{"formula": "zinc-blende cadmium sulfide", "case": "tin dopant on a cadmium site (Sn_Cd)", "xc": "HSE06", "remark": "a charge may not be stable", "emission FWHM at 300 K for hole capture in charge state +1 [eV]": 0.49}